CuAlTe$_{2}$ (space group P3m1, no. 156), at p = 2 GPa by DFT-PBEsol → lowest optical phonon at the zone centre (negative if imaginary) 29.63 cm⁻¹
HfSeO, sheet, both in-plane lattice constants changed by +2% by DFT (r2SCAN) → lowest optical phonon at the zone centre (negative if imaginary) 125.3 cm⁻¹